DFT results

Task: estimate the r2SCAN on HSE06 geometries result for the complex formed by a substitutional B impurity at the Ga site and a substitutional B impurity at the Ga site in wurtzite gallium nitride (P63mc, no. 186) (charge +1, spin 1/2, about C1 symmetry, nucleus: Ga with 4 N at 1.93 to 2.00 Å, 2.0 Å from the atom with the most spin).
Answer: quadrupole coupling eQVzz/h of ⁶⁹Ga 18.0 MHz and net spin on the atom (in its Voronoi cell) -0.007 electrons

Task: estimate the DD-PBE0 on HSE06 geometries result for a substitutional P impurity at the O site in beta-gallium oxide (C2/m, no. 12) (charge +2, spin 1/2, on the O site with 3 Ga at a mean 1.91 Å, about C1 symmetry, nucleus: Ga with 3 O at 1.80 to 1.85 Å and 1 P at 2.24 Å, 2.24 Å from the atom with the most spin) (remark: this charge is never the stable one).
Answer: quadrupole coupling eQVzz/h of ⁶⁹Ga 17.5 MHz and net spin on the atom (in its Voronoi cell) 0.009 electrons